Computed values

| Crystal | Space group | System | Theory | Remark | Result |
|---|---|---|---|---|---|
| coincidence interface of NiAl(110) with bcc Ta(110) | - | commensurate 2:3 supercell, rotated 0°, with Ta strained 0.1%/0.1% | r2SCAN+rVV10 | not checked against measurements; an idealized interface | work of cleaving inside the NiAl, leaving its interfacial layer attached 4.00 J m-2 |
| C-doped InAs (F-43m, 6.6×10²⁰ cm⁻³, 3.7% of As sites substituted) | - | neutral dopants in a periodic supercell, lattice constants fixed at the undoped r2SCAN+rVV10 values, without SOC | LAK on r2SCAN geometries | not checked against measurements | rms hole–impurity matrix element times supercell volume at momentum transfer 0.60 Å⁻¹, 0.28 eV from the band edge 4 eV Å³ |
| Re at the [1-10] Σ19 (116) symmetric tilt grain boundary in bcc Mo | - | Mo-site substitution, d = 2.6 Å from the GB plane, GB area per solute 0.61 nm² | r2SCAN meta-GGA | this method missed its lab check | segregation energy ΔE_seg from a bulk Mo substitutional site (negative if bound) -0.16 eV |
| substitutional Co on the Mo site at the (112)[1-10] symmetric tilt grain boundary of C11b MoSi2 | - | areal solute density 2.44 atoms/nm² | LAK + Landauer transport | the same calculation in r2SCAN missed its lab check on pure metals' clean boundaries; the functionals differ widely on the added resistance; may not be converged; sensitive to the cell, as the crystal has few channels | segregation-induced change in GB specific resistance 2.6 fΩ m²; area-specific resistance 19.0 fΩ m²; 1 − T̄ (T̄ = mean electron transmission probability) 68.8 %; area-normalized Landauer conductance 0.03627 ×10¹⁵ S/m² |
| ZnTe | F-43m | Au on Zn's site, with the pure elements as reservoirs | r2SCAN+rVV10 with HSE06 band edges | not checked against measurements | formation energy with the Fermi level at midgap 1.21 eV; stable charge state q at midgap EF -1 e |
| amorphous In-Ga-Zn oxide (In:Ga:Zn = 3:1:1) | - | O atom (bonded to 2 Ga and 1 Zn at 1.82 to 1.91 Å), defect-free, quenched sample 3 | r2SCAN meta-GGA | such values missed their lab check; a learned potential made the glass | electric quadrupole coupling constant C_Q of the O-17 nucleus 4.56 MHz; EFG asymmetry parameter η 0.53 |
| solid Ga2(C5H10N)2H4 (C5H10N has SMILES C1CC[N-]CC1) | - | P21/c phase, molecular solid, 2 formula units in each primitive cell | r2SCAN+rVV10//rev-vdW-DF2 | the same calculation in rev-vdW-DF2 missed its lab check on differences between like compounds; melting and decomposition are ignored | common logarithm of the equilibrium vapor pressure in Pa at 25 °C -1.7; common logarithm of the equilibrium vapor pressure in Pa at 50 °C -0.3; common logarithm of the equilibrium vapor pressure in Pa at 100 °C 1.9; common logarithm of the equilibrium vapor pressure in Pa at 150 °C 3.5; equilibrium sublimation temperature at p = 1 Torr 381 K |
| an extra H atom in amorphous Pd80Si20 | - | mean over cells, most stable site half filled in equilibrium with ideal H2 gas | r2SCAN meta-GGA | this method missed its lab check on diffusion barriers; a learned potential made the glass | base-10 logarithm of the gas pressure in bar at 25 °C 0.1; base-10 logarithm of the gas pressure in bar at 100 °C 1.3; base-10 logarithm of the gas pressure in bar at 400 °C 3.4 |